r²SCAN+rVV10 gives hexagonal InCoSc3 (P63/mmc) a near-Fermi-level density of states (DOS, window half-width ≈ 0.2 eV) of 0.882 states/eV per atom.
rev-vdW-DF2 gives a 2D slab of monoclinic Ta5S8 (C2/m) (1-layer slab) a near-Fermi-level density of states (DOS, window half-width ≈ 0.2 eV) of 0.290 states/eV per atom.
SG4 gives the (100) face of tetragonal Sc2Ca2Sb2P (I4/mmm) (slab thickness = 4.8 Å) a near-Fermi-level density of states (DOS, window half-width ≈ 0.2 eV) of 0.832 states/eV per atom.
vdW-DF gives the (010) face of monoclinic La6GeTe5 (C2/m) (slab thickness = 20.2 Å) a near-Fermi-level density of states (DOS, window half-width ≈ 0.2 eV) of 0.597 states/eV per atom.
SOGGA predicts that a 2D slab of monoclinic ReW2S5Se (Cm) (1-layer slab) has a near-Fermi-level density of states (DOS, window half-width ≈ 0.2 eV) of 0.488 states/eV per atom.
PBEsol gives the (001) face of tetragonal Au2Nb (I4/mmm) (slab thickness = 12.1 Å) (remark: doubtful) a near-Fermi-level density of states (DOS, window half-width ≈ 0.2 eV) of 0.747 states/eV per atom.
r²SCAN+rVV10 predicts that the (110) surface of RuPt2Ni2Al5 (P4mm) (6.4 Å film) (remark: doubtful) has a near-Fermi-level density of states (DOS, window half-width ≈ 0.2 eV) of 0.416 states/eV per atom.
PBEsol predicts that the (010) surface of Nb2NiAs (P21/m) (3.6 Å film) has a near-Fermi-level density of states (DOS, window half-width ≈ 0.2 eV) of 0.972 states/eV per atom.